Computed values

HSE03+SOC run on Nb3S2 in I4/mmm, #139 finished: calculated band gap Eg = 0.00 eV